DFT results

## hafnium titanium nickel arsenide (HfTi2Ni4As4) [Pm]
HSE06+SOC results
undoped Seebeck coefficient (300 K): -3 μV/K
undoped Seebeck coefficient (600 K): -1 μV/K
undoped Seebeck coefficient (900 K): 2 μV/K

## CoTeO4 [P21/c]
r2SCAN+U and HSE06 results
static permittivity: 11.8

## ZrSnO4 [I-4m2]
r2SCAN meta-GGA results
mean phonon frequency (Zr): 243 cm-1
mean phonon frequency (Sn): 214 cm-1
mean phonon frequency (O): 441 cm-1

## Ba2Bi2Si4O13 [C2/c], at 300 K
r2SCAN meta-GGA results
frequency below which heat is carried (50%): 38 cm-1
frequency below which heat is carried (90%): 232 cm-1

## diindium pentatelluride (In2Te5) [I4/m]
r2SCAN+SOC results
remark: The undoped crystal's own electrons and holes change the coefficient by 10 μV/K or more up to 10¹⁸ per cm³ at 900 K, and the second set's often at heavier doping and lower temperature too. Those values hang on the gap, and on giving electrons and holes the same relaxation time. r2SCAN usually makes a gap too narrow. HSE06 gives these bands a gap of 1.45 eV
undoped Seebeck coefficient (a, 600 K): 231 μV/K
undoped Seebeck coefficient (a, 900 K): 82 μV/K
undoped Seebeck coefficient (c, 600 K): -1001 μV/K
undoped Seebeck coefficient (c, 900 K): -714 μV/K

## ZnGa2S4 [P-42m], at 300 K
r2SCAN meta-GGA results
frequency below which heat is carried (50%): 56 cm-1
frequency below which heat is carried (90%): 107 cm-1

## calcium tin oxide (CaSn2O5) [Cmcm], mobile electrons
HSE06+SOC results
highest power factor over relaxation time (300 K): 2.3 ×10¹⁰ W/(m K² s)
highest power factor over relaxation time (600 K): 6.3 ×10¹⁰ W/(m K² s)
highest power factor over relaxation time (900 K): 11 ×10¹⁰ W/(m K² s)

## Tl2HgGeTe4 [I-42m], electrons
r2SCAN+SOC results
remark: The undoped crystal's own electrons and holes change the coefficient by 10 μV/K or more up to 10¹⁸ per cm³ at 300 K, up to 10¹⁹ at 600 K and up to 10²⁰ at 900 K, and the second set's often at heavier doping and lower temperature too. Those values hang on the gap, and on giving electrons and holes the same relaxation time. r2SCAN usually makes a gap too narrow. HSE06 gives these bands a gap of 0.32 eV
highest power factor over relaxation time (300 K): 8.6 ×10¹⁰ W/(m K² s)
highest power factor over relaxation time (600 K): 25 ×10¹⁰ W/(m K² s)
highest power factor over relaxation time (900 K): 42 ×10¹⁰ W/(m K² s)